First-principles data

Crystal	Space group	Functional	Remark	Energy of formation [eV per atom]
In3Ga2Sb4As	Imm2	DFT-PBEsol	-	-0.1
MgZn5O6	P3m1	DFT-r2SCAN	-	-1.8
CoNi3SiGe3	#6	AM05	-	-0.4
SnSi3	Cm	DFT-r2SCAN	doubtful: it includes the strain energy of another functional's geometry	0.2